Computed values

pair of neutral Cs and Hg atoms in vacuum, zero of energy at infinitely separated atoms, lowest electronic state obtained
functional: scalar-relativistic r2SCAN
remark: not checked against measurements
interaction energy (2.6 Å apart): 1.528 eV
interaction energy (2.8 Å apart): 0.916 eV
interaction energy (3 Å apart): 0.472 eV
interaction energy (3.25 Å apart): 0.149 eV
interaction energy (3.5 Å apart): -0.007 eV
interaction energy (3.75 Å apart): -0.075 eV

AlMe2Cl adsorbed on bare rutile GeO2(110), molecularly adsorbed at 0.93 per nm²
functional: ωB97M-V//r2SCAN+rVV10
remark: not checked against measurements; depends on the slab's thickness; at best metastable, as a reacted form is lower in r2SCAN+rVV10
adsorption energy (against half a free [AlMe2Cl]2 molecule): -1.74 eV

Cu3Al (space group Pmmn), jump of one host Cu atom into a neighboring Cu vacancy, 2.57 Å jump with fractional vector 0, -0.25, 0.5, from the 2b Cu site to the 4e Cu site, with the a axis shorter than b
functional: RPBE + a wind-force scattering model
remark: the same calculation in r2SCAN missed its lab check
electron-wind coefficient K, the wind's effective charge times the resistivity (negative if pushed along the electron flow) (current along the jump): -121 μΩ cm

Si at the Σ11 (113)[1-10] symmetric tilt grain boundary in fcc Cu, one solute atom per 0.85 nm²
functional: r2SCAN
remark: only its sign was checked against measurements
Rice-Wang change in the work of separation per solute atom (negative if embrittling) (solute at its most stable site on either fracture surface): -0.40 eV
change in the work of separation per area (solute at its most stable site on either fracture surface): -0.08 J/m²

perovskite SrTiO3 with 5 Zr for Ti in 8 formula units, one quasi-random cell, stress-free, space group P1, pseudocubic axes a ≤ b ≤ c, single domain at 0 K and fixed strain
functional: LDA
remark: the same calculation in r2SCAN+rVV10 missed its lab check; the cell is polar, so this may be a frozen ferroelectric's response; omits the quantum motion that keeps real SrTiO3 non-polar
lowest principal static permittivity: 41.3
middle principal static permittivity: 47.7
highest principal static permittivity: 70.6

TaFCl⁻(g) → TaCl(g) + F⁻(g)
functional: ωB97M-V//ωB97X-D3(BJ)
remark: not checked against measurements; includes a large, rough spin-orbit shift; a ground state's spin is unsure
dissociation energy at 0 K: 4.72 eV

*C2H4 → *CH2CH + *H on Ir(111) predosed with carbon to 3.9 atoms nm⁻², periodic surface cell of 1.03 square nanometres
functional: harmonic transition-state theory on optB88-vdW//rev-vdW-DF2
remark: the same calculation in rev-vdW-DF2 missed its lab check on clean surfaces' barriers; the layer rearranges into a lower form than its reference; the search may have missed a lower arrangement of the layer
log10 of the backward rate constant in s⁻¹ (300 °C, per site at unit coverages): 9.4

HfZrO4 (space group Pc), Zn migration by the interstitial mechanism, an ordered alloy, path: the lowest for long-range travel along one line, charge +2
functional: PBEsol
remark: a rival form or path lies close; not checked against measurements
migration volume (positive if pressure raises the barrier): 1.3 Å³
slope of the migration barrier with tensile biaxial strain in the (001) plane: -51 meV/%
slope of the migration barrier with tensile strain under uniaxial stress along [100]: -47 meV/%

gaseous TeOBr2, name: dibromooxotellurium
functional: ωB97X-D3(BJ)
Hirshfeld charge on the Te atom: 0.61 e
Hirshfeld charge on the O atom: -0.40 e
Hirshfeld charge on each Br atom: -0.11 e

CH3* dissociation to CH2* + H* on the NiSi(111) surface exposing both Ni and Si
functional: rev-vdW-DF2
remark: this method missed its lab check
activation barrier from the adsorbed reactant: 1.48 eV

c-boron nitride, Cu_i, charge state +1, free-carrier scattering neglected, defect concentration 1 × 10²⁰ cm⁻³
functional: r2SCAN + T-matrix and Boltzmann transport
remark: this method missed its lab check on dopants that give free carriers; the defect's scattering is probably a little low; may not be converged in the phonon mesh
reduction of the lattice thermal conductivity at 300 K: 71 %
added thermal resistivity at 300 K: 3.0 m K/kW

amorphous SiO2 at 4.1 OH per nm² with surface O-MoOF3* formed via O-H* + MoOF4 → O-MoOF3* + HF, reaction MoOF3* + H2 → MoHF3(OH)*, 1.45 nm² periodic slab model
functional: ωB97M-V//r2SCAN+rVV10
remark: not checked against measurements; one patch of a glass that a learned potential made; the slab has a lower form
activation barrier (from the adsorbed state): 2.57 eV
transition-state energy (relative to the separated reactants): 2.46 eV
reaction energy (from the separated reactants to the adsorbed products): 1.18 eV

wurtzite AlN(0001) capacitor with short-circuited Pt(111) electrodes, 16 cation layers, mismatch taken up by straining the fcc Pt, abrupt interfaces, no domain walls, layers counted from the electrode the polarization points away from
functional: r2SCAN+rVV10
remark: not checked against measurements; an electrode reconstructed
density of states at the Fermi level in cation plane 13: 8.8e-05 per eV per cation
density of states at the Fermi level in cation plane 14: 0.00051 per eV per cation
density of states at the Fermi level in cation plane 15: 0.0049 per eV per cation
density of states at the Fermi level in cation plane 16: 0.0096 per eV per cation

otherwise H-covered Si(001) with a (2×1) reconstruction, reaction SiH2Cl2(g) → SiH2Cl* + Cl* (dissociative adsorption; SiH2Cl goes to the P atom and Cl to the Si atom) at the two atoms of one dimer (bare Si and bare P), 2.36 nm² simulation cell
functional: r2SCAN+rVV10
remark: this method missed its lab check on barriers; a barrierless path may exist
activation barrier (from the adsorbed state): 1.04 eV
transition-state energy (relative to the separated reactants): 0.70 eV
reverse barrier: 1.40 eV
overall barrier (largest rise from any state to a later one): 1.04 eV

hydrolytic cleavage of the silicon–oxygen bond of the SiO2 model compound Si(OSiH3)3-OH by H3O⁺ in aqueous acid, extra explicit waters: 3, etchant: 1 M, mechanism: associative
functional: ωB97M-V/C-PCM//B3LYP-D4
remark: this method missed its lab check; probably too high, as the hydronium must stay beside the bond
Gibbs energy of the reactant complex relative to the separated reactants (25 °C): 41.3 kJ/mol
Gibbs energy of the intermediate relative to the separated reactants (adduct, 25 °C): 75.4 kJ/mol
Gibbs energy of the second transition state relative to the separated reactants (Si-O breaks, 25 °C): 75.8 kJ/mol
Gibbs energy of the product complex relative to the separated reactants (25 °C): 40.0 kJ/mol

the reaction cyclo[CH(Si)CHCHCHCH]* → (Cp)* + Si* on Si-terminated hexagonal MoSi2(10-11)
functional: rev-vdW-DF2
remark: not checked against measurements
reaction energy (each species adsorbed separately): 0.65 eV